- the reaction cyclo[CCCCHCHCH]* → CCHCHCHCC* on Ir(111): harmonic transition-state theory on optB88-vdW//rev-vdW-DF2 (remark: the same calculation in rev-vdW-DF2 missed its lab check on barriers) lg(k_fwd/s⁻¹) at 200 °C 2.5, lg(k_fwd/s⁻¹) at 300 °C 4.4, lg(k_fwd/s⁻¹) at 400 °C 5.7, log10 kr (s⁻¹) for the reverse reaction at 300 °C -1.8
- reaction acac* → CH3C(O)CHC(CH2)O* + H* on Si-terminated CoSi2(111), acac: acetylacetonate: harmonic transition-state theory on RPBE//rev-vdW-DF2 lg(k_fwd/s⁻¹) at 200 °C 4.7, lg(k_fwd/s⁻¹) at 300 °C 5.9, lg(k_fwd/s⁻¹) at 400 °C 6.8, log10(k_rev/s⁻¹) at 300 °C, per site at unit coverages 5.7